Q: What does r2SCAN give for interstitial F at the coincidence interface of C54 TiSi2(001) with N-terminated wurtzite AlN(000-1) (solute coverage of one atom per 0.79 nm², surface unit cells matched 4:9, relative rotation 0.1°, 2.5% and 1.9% strain on AlN, a < b < c setting) (remark: not checked against measurements; an idealized interface, with no sites tried inside the AlN)?
A: The segregation energy from an interstitial site in bulk TiSi2 (negative if bound) (most stable site) is -3.57 eV.